r²SCAN+rVV10 gives spinel Co3S4 a net magnetic moment of 0.00 μB per atom. r²SCAN gives LuBeGe in No. 187 a net magnetic moment of 0.00 μB per atom. r²SCAN gives Sc2Rh3Au3 in No. 47 a net magnetic moment of 0.00 μB per atom. r²SCAN predicts that Sc3MgNi4 in R-3m has a net magnetic moment of 0.00 μB per atom.